Calculated properties

Q: What does HLE17 give for In2TiO5 (#63)?
A: The calculated widest gap near the Fermi level is 2.996 eV and the calculated gap between filled and empty levels is 2.996 eV.

Task: estimate the hybrid DFT (HSE06) result for Fe-site Ru (Ru(Fe)) in CuAl2-type FeGe2 (1 of 8 replaced).
Answer: density of states within about 0.4 eV of the Fermi level 0.219 states/eV per atom, spin polarisation near the Fermi level 37.71 %, net spin moment of the cell 16.32 μB and largest spin moment on one atom 2.942 μB